Simulation summary

quartz (silica) (space group No. 152), Ga_Si, 1 of 9 replaced by DFT (PBE) → substitutional energy 5.6 eV
Ga2AlAs3 (space group Imm2), (010) surface, 18.1 Å film by HSE06@PBE → calculated band gap 1.5 eV
TaMoSSe3 (space group No. 156), +1% biaxial strain in the (0001) plane by rev-vdW-DF2 (remark: doubtful) → N(E) within ~0.4 eV of E_F 0.389 states/eV per atom
(010)-oriented Sc2AlN3 surface (space group No. 71), 8.9 Å thin film by MACE-MPA-0 (machine-learned potential) → surface energy σ 1.1 J/m^2
Y3GaO6 (space group No. 146) by DFT (PBE) → electron band mass 0.46 mₑ
TiMoTe4 (space group No. 12) by rev-vdW-DF2 → mean atomic volume 26 Å³/atom
MgZnO2 (space group No. 156) by DFT-LDA → unit cell dimension a 3.227 Å, cell length c 15.26 Å
TaNb2P3 (space group No. 8), neutral V_Nb (site 2 of 4), 36-atom cell, μ_i = μ_i(pure element) by WC (remark: doubtful: it includes the strain energy of another functional's geometry) → formation energy 4.6 eV